First-principles data

monoclinic ZnAg$_{2}$SiO$_{4}$ (space group Pc), +0.5% axial strain in the [001] direction by HSE12 -> theoretical lowest direct band-gap energy E$_{dir}$ 2.817 eV, ΔE vs. the undeformed cell 0.067 meV per atom, axial stress under uniaxial loading (tensile positive) 0.358 GPa
orthorhombic Al$_{3}$Fe$_{3}$Pt$_{2}$RuTi$_{3}$ (space group Imm2) by DFT-PBEsol -> density of electronic states g(E) within roughly 0.4 eV on either side of the Fermi level 0.473 states/eV per atom, spin polarization around the Fermi energy 21.53 %, modulus of rigidity (Hill average) 95.41 GPa, VRH Young's modulus 248.8 GPa, frequency of the highest optical mode at Γ in the computed cell 360.9 cm-1, maximum spin magnetic moment on a single atom 0.536 μB
tetragonal NiMg$_{5}$ (space group P4/mmm) by DFT (LDA) -> density of electronic states g(E) within roughly 0.2 eV on either side of the Fermi level 0.423 states/eV per atom
rhombohedral GaHgSbTe (space group R3m) by DFT-r2SCAN -> lattice constant a 4.452 Å, c lattice constant 22.31 Å, volumetric mass density 6.759 g/cc, average distance from each atom to its closest neighbor 2.684 Å
tetragonal Ni$_{2}$PdHfGe$_{2}$ (space group P4mm), (001)-plane biaxial strain: +2% by DFT-r2SCAN (remark: doubtful: two programs disagree under PBEsol) -> c-axis resistivity–mean free path product 14.72 10⁻¹⁶ Ω m²
orthorhombic Ti$_{3}$MoSi$_{4}$ (space group Pmm2) by PET-OMat-S (machine-learned potential) -> formation energy per atom -0.44 eV per atom
tetragonal Au$_{6}$Pd$_{2}$Sc$_{3}$Hf (space group I4mm) by vdW-DF-cx -> density of electronic states g(E) within roughly 0.4 eV on either side of the Fermi level 0.400 states/eV per atom
monoclinic HgCd$_{2}$Se$_{2}$Te (space group Cm) by Stillinger-Weber (force field) -> V/N 29.7 A^3/atom